We ran DFT-r2SCAN on the gallium interstitial (Ga_i) in Co3Pt5 (Cmmm, no. 65) (remark: with one Co atom pushed out of its site, with the framework broken) and found that its Ga binding energy (one added atom) is -1.19 eV.
We ran DFT-r2SCAN on BaBiO(BO3) (Pnma, no. 62) and found that its E_f is -2.40 eV/atom.
We ran r2SCAN+rVV10 on the (121) surface of In3PS3 (Pmn21) (remark: perhaps lowered by a distortion) and found that its surface energy per unit area is 0.69 J/m2.
We ran DFT-r2SCAN on Ti6SiC4 (P63/mmc, no. 194) and found that its magnetization M is 0.00 Bohr magnetons per atom.
We ran DFT-HSE06 on Ba3ZnO4 (I4/mcm) and found that its computed band gap E_g is 2.33 eV.
When CuPdS2 (P42/mmc, no. 131) is calculated with DFT-r2SCAN, the magnetization M is 0.00 Bohr magnetons per atom.
In experiments on GeS2 (Fdd2), the density is 3.01 g/cm³ (orthorhombic, 298 K). In experiments on GeS2 (phase not stated), the cohesive energy is 3.63 eV per atom (heats of formation). When orthorhombic germanium disulfide (Fdd2, no. 43) is calculated with r2SCAN+rVV10, the D_calc is 2.99 g/cm^3, the signed distance to the hull of all other phases (positive above) is 6 meV/atom and the atomization energy per atom is 3.80 eV/atom.
When the (201) NbNiB2 surface (Pnma, no. 62) (spin-restricted) is calculated with DFT-r2SCAN, the surface energy per unit area is 3.05 J/m2.
We ran DFT-r2SCAN on MnFe3Al4 (P4/mmm) (no spin) and found that its D_calc is 5.90 g/cm^3, its atomization energy per atom is 3.96 eV/atom and its N(E_F) is 1.382 per eV per atom.
When BaNb15N20 (Cm, no. 8) is calculated with DFT-r2SCAN, the compression modulus is 146 GPa.
When Zr8F (P-3m1, no. 164) (spin-restricted) is calculated with DFT-r2SCAN, the D_calc is 6.44 g/cm^3, the atomization energy per atom is 5.64 eV/atom and the N(E_F) is 0.692 per eV per atom.
When the (010) Ti2VO5 surface (Cc, no. 9) (on: cation) is calculated with r2SCAN+U (remark: with the H2O split), the ΔE_ads(H2O) at a metal/metalloid cation site is -1.93 eV and the adsorption energy difference (CO minus H2O) at a metal or metalloid cation site is 0.79 eV.
We ran DFT-HSE06 on CrZn15Ge16P32 (I-4, no. 82) and found that its D_calc is 4.09 g/cm^3 and its signed distance to the hull of all other phases (positive above) is 13 meV/atom.
When In8TcAs7S32 (I-4, no. 82) is calculated with DFT-r2SCAN, the computed band gap E_g is 0.65 eV.
We ran DFT-r2SCAN on the (010) ScNiGa2 surface (Cmcm, no. 63) (spin-restricted) and found that its vacuum work function is 3.45 eV.
We ran DFT-HSE06 on Ag2CuPTe4 (I-4, no. 82) and found that its computed direct gap E_g^dir is 0.53 eV and its computed band gap with SOC is 0.34 eV.
We ran DFT-r2SCAN on the (001) AgSc16Mo7O48 surface (Fmmm, no. 69) and found that its surface energy per unit area is 0.91 J/m2.
When HfCu (Cmcm, no. 63) is calculated with DFT-r2SCAN, the cell volume per atom is 16.8 Å^3/atom.
When BaAgP (P63/mmc, no. 194) is calculated with DFT-HSE06, the computed direct gap E_g^dir is 1.10 eV.
When the (100) Al2SnTe surface (I-42d, no. 122) is calculated with r2SCAN+rVV10, the surface energy per unit area is 0.68 J/m2.
When Pb8Sn7IrTe16 (Cm) is calculated with r2SCAN+rVV10, the G is 21 GPa and the elastic modulus (E) is 53 GPa.
We ran r2SCAN+rVV10 on Lu2In (P63/mmc, no. 194) (remark: the magnetic order is undecided) and found that its maximum on-site magnetic moment is 0.14 μB, its μ_0M is 0.06 T, its magnitude of the spin polarization at the Fermi level is 37 % and its energy gain of the FM state over the most stable alternative spin configuration is 1 meV per magnetic atom.
When Al2SiTe (I-42d, no. 122) is calculated with HSE06+D3, the cell volume per atom is 25.3 Å^3/atom.
When La3InO6 (Cmc21, no. 36) is calculated with DFT-HSE06, the computed band gap E_g is 4.28 eV.